r2SCAN+rVV10 gives Cl₄Cs₂F₂Mn [I4/mmm] an electron effective mass of 1.47 mₑ.
PBEsol predicts that the (100) facet of ClNiO₃Sr₂ [P4/nmm] (7.6 Å thick layer) has a calculated energy gap of 0.00 eV.
PBEsol predicts that a Si(Al) center in MAX-phase AlNTi₂ (dopant: Si, 12.5%) has a density of states within about 0.4 eV of the Fermi energy of 0.433 states/eV per atom.
HISS predicts that the (11-20) facet of GeNi₂Sr [R-3m] (8.2 Å thick layer) (remark: doubtful: it includes the strain energy of another functional's geometry) has a surface energy σ of 1.25 J/m^2.
r2SCAN predicts that a Cu(Si) center in γ-Mg₂O₄Si (1 of 8 replaced) has a net spin magnetisation per cell of 3 μB and a largest local spin magnetic moment μ_spin of 1.118 μB.
r2SCAN+D3(BJ) predicts that a Sb(S) center (site 2 of 7) in S₇SeTa₃W [Cm] (1 of 21 replaced) has a substitution energy E_sub of 2.75 eV.
LDA predicts that the (010) facet of RuScTa₂ [Immm] (4.5 Å thick layer) has a calculated energy gap of 0.00 eV.
HISS predicts that the (001) facet of Bi₂O₆S [C2/c] (15.6 Å thick layer) has an ionisation energy of 7.12 eV.